Computed values

At the HSE06 level, B3Se2S (P-3m1) shows a calculated band gap of 2.48 eV.
According to r²SCAN, GdHf16V(CN2)9N18 (Cm) has a bulk modulus B of 164 GPa.
According to r²SCAN+U, Gd8V7O24 (P-1) has a D_calc of 7.27 g cm⁻³ and a decomposition energy ΔE_d (compound minus competing phases) of 29 meV per atom.
According to PBEsol, LuHfN2 (R-3m) has a magnetic moment per atom of 0.00 Bohr magnetons per atom.
According to r²SCAN, TiAl2 (Immm) has a ΔE_f of -0.20 eV/atom.
According to r²SCAN, ReOsSi2P(101) (Pbcn) has a surface formation energy of 2.40 J m⁻².
At the r²SCAN level, Ba2Gd2Co6B6Br (Amm2) shows a calculated band gap of 0.00 eV.
According to r²SCAN, harmonic, CaTbScO4 (Pnma) has a r2SCAN wavenumber of the lowest Γ-point optical phonon (negative when imaginary) of 66 cm^-1, a largest vibrational wavenumber at the Brillouin-zone centre (r2SCAN, LO shift omitted) of 603 cm^-1, a lowest cell-doubling phonon frequency (r2SCAN, negative if imaginary) of 65 cm^-1, a largest-magnitude imaginary frequency in the r2SCAN phonon spectrum (shown as negative, 0 if none) of 0 cm^-1, a highest r2SCAN phonon frequency of 647 cm^-1 and a first moment of the normalized r2SCAN phonon density of states of 327 cm^-1.
At the LDA level, MoTe (P6_3/m) shows a D_calc of 5.04 g cm⁻³, a decomposition energy ΔE_d (compound minus competing phases) of 58 meV per atom and a total DOS at the Fermi energy of 0.45 per eV per atom.
According to r²SCAN, La2CuGa3 (P-6m2) has a D_calc of 6.55 g cm⁻³, a decomposition energy ΔE_d (compound minus competing phases) of 27 meV per atom, an atomization energy per atom of 4.02 eV/atom and a total DOS at the Fermi energy of 0.74 per eV per atom.
According to r²SCAN+U, CuCoO2(10-10) (P6_3/mmc) (non-spin-polarized) has an ionization potential of 5.42 eV.
According to r²SCAN+rVV10, Nb2IF4 (Im-3m) has an atomic volume of 21.6 A^3/atom.